PBEsol on r2SCAN geometries predicts that Ge at an Zr site in a-ZrB2 (site average) (remark: not checked against measurements; a learned potential made the glass; some hops differ from the host atom's; sites were chosen for an easy hop of the host's atom) has a binding energy to a neighbouring Zr vacancy (positive if they attract) of 0.20 eV. PBEsol on r2SCAN geometries predicts that Y on Zr's site in amorphous ZrB2 (mean over sites) (remark: not checked against measurements; a learned potential made the glass; sites were chosen for an easy hop of the host's atom) has a binding energy to a neighbouring Zr vacancy (positive if they attract) of 0.13 eV, a barrier to hop into a neighbouring Zr vacancy of 1.05 eV and an activation energy of the vacancy hop relative to Zr's own (barrier difference less binding) of -0.70 eV.